Simulation summary

Calculations on a lead atom occupying a germanium lattice site in Fe6BGe2 [P-62m] (site fraction 1/6) with HSE06 hybrid DFT (remark: doubtful: it includes the strain energy of another functional's geometry) yield an energy of substitution of 1.98 eV.
With r2SCAN+SOC, we obtain for Y8Sn5Bi [I-4] an electronic density of states near the Fermi level (within about 0.4 eV) of 0.656 states/eV per atom.
With DFT-LDA, we obtain for MgLaNi2As2 [P-3m1] an electronic density of states near the Fermi level (within about 0.2 eV) of 0.513 states/eV per atom.
Calculations on Ti2N2S [Cmc2_1] with PBEsol+DMFT yield a largest paramagnetic-state d-shell local moment at long times of 0.000 μ_B and a largest unscreened (instantaneous) d-shell local moment of 1.339 μ_B.